First-principles data

Within HSEsol, Ti₃MoCu₂ in P4/mmm is found to have a density of states within about 0.4 eV of the Fermi level of 0.790 states/eV per atom.
Within OFR2, BaIrPtS4O2 in C2 is found to have a density of states within about 0.4 eV of the Fermi level of 0.687 states/eV per atom.
A neutral Ni-on-Au antisite in La2Ni3AuAs4 in P-4m2 (40-atom cell) was studied in r²SCAN, where its density of states within about 0.4 eV of the Fermi level equals 0.448 states/eV per atom.
Indium at the tin position (In(Sn)) (site 2 of 3) in Pd₅Sn₇ in I4mm (1 in 21) was studied in r2SCAN+D3(BJ), where its density of states within about 0.4 eV of the Fermi level equals 0.335 states/eV per atom.
Within optPBE-vdW, VAgGa in P4/nmm is found to have a density of states within about 0.4 eV of the Fermi level of 0.527 states/eV per atom.
BaNbP₂O₈ in C2/m was studied in HSE, where its density of states within about 0.4 eV of the Fermi level equals 0.176 states/eV per atom.
Neutral hydrogen in an interstitial position (Hᵢ) in PdZn₂F₆ in P-31m (27-atom cell) was studied in GGA-PBEsol (remark: doubtful: a missing or small moment may come from starting with too little spin, or none), where its density of states within about 0.4 eV of the Fermi level equals 0.547 states/eV per atom.
Titanium at the zirconium position (Ti(Zr)) in Zr₂MoFe₃ in R-3m (1 in 12) was studied in HSE, where its density of states within about 0.4 eV of the Fermi level equals 0.499 states/eV per atom, its spin polarisation near the Fermi level equals -1.53 %, its net spin moment of the cell equals 2.984 μB and its largest spin moment on one atom equals 3.010 μB.
Lithium at the titanium position (Li(Ti)) (3-fold site) in ε-TiO (1 in 18) was studied in r²SCAN, where its density of states within about 0.4 eV of the Fermi level equals 0.233 states/eV per atom.
Within HSE, Ti₂ZrMoTe₈ in P2/m (remark: not the ground state) is found to have a density of states within about 0.4 eV of the Fermi level of 0.238 states/eV per atom, a spin polarisation near the Fermi level of 34.56 % and a largest spin moment on one atom of 2.141 μB.
Iron at the palladium position (Fe(Pd)) in Pd₂In₃ in P-3m1 (1 in 12) was studied in r2SCAN+rVV10 (remark: doubtful), where its density of states within about 0.4 eV of the Fermi level equals 0.321 states/eV per atom.
Within DFT-LDA, NbMo₃S₂Se₆ in Cm is found to have a density of states within about 0.4 eV of the Fermi level of 0.307 states/eV per atom.
A neutral In vacancy in BaYIn2 in P4/mmm (32-atom cell) was studied in HSE, where its density of states within about 0.4 eV of the Fermi level equals 0.540 states/eV per atom.
Within GGA-PBEsol, a neutral As-on-In antisite (next to 6 As) in In3As2Sb in P-3m1 (24-atom cell) is found to have a density of states within about 0.4 eV of the Fermi level of 0.453 states/eV per atom.
Within rev-vdW-DF2, fcc Rh is found to have a density of states within about 0.4 eV of the Fermi level of 1.422 states/eV per atom.
Within HSEsol, Hf₄PtAu₇Al₄ in F-43m (far pair) is found to have a density of states within about 0.4 eV of the Fermi level of 0.229 states/eV per atom.
Within r²SCAN, a neutral vacancy on the arsenic sublattice (V(As)) in CuCoAs in P4/nmm (24-atom cell) is found to have a density of states within about 0.4 eV of the Fermi level of 0.485 states/eV per atom, a net spin moment of the cell of 0.004 μB and a largest spin moment on one atom of 0.003 μB.
Ca₄LaY₃Te₇S in Cm (far pair) was studied in r2SCAN+SOC, where its density of states within about 0.4 eV of the Fermi level equals 0.429 states/eV per atom.
TiNi₃Si₄ in Pm was studied in HSE, where its density of states within about 0.4 eV of the Fermi level equals 0.354 states/eV per atom.
Sc₄Ga₃Si in Pmm2 was studied in HSE, where its density of states within about 0.4 eV of the Fermi level equals 0.547 states/eV per atom.
CaPt₃Ga₂ in P6/mmm was studied in r2SCAN+SOC (remark: doubtful), where its density of states within about 0.4 eV of the Fermi level equals 0.249 states/eV per atom.
Au₂Ga₅ in C2/c was studied in PBEsol+D3(BJ), where its density of states within about 0.4 eV of the Fermi level equals 0.266 states/eV per atom.
Within HSE, IrPtCo₆Si₄ in Pm is found to have a density of states within about 0.4 eV of the Fermi level of 0.199 states/eV per atom, a spin polarisation near the Fermi level of -0.26 % and a largest spin moment on one atom of 1.770 μB.
Within r²SCAN, phosphorus at the nitrogen position (P(N)) in ε-Ni₃N (16.7% P) is found to have a density of states within about 0.4 eV of the Fermi level of 0.640 states/eV per atom.